Computed values

| compound | space group | system | theory | average lattice parameter a referred to the host unit cell [Å] | mean lattice constant b (of the host's cell) [Å] | average lattice parameter c referred to the host unit cell [Å] | mean angle between the b and c axes of the host cell [degrees] | volume difference from the pure host crystal per oxygen atom [Å³] |
|---|---|---|---|---|---|---|---|---|
| Si | Fd-3m | ordered alloy with O on 1 of 16 Si sites, neutral Si15O cell of symmetry Imm2 | r2SCAN meta-GGA | 5.533 | 5.366 | 5.366 | 88.46 | -3.5 |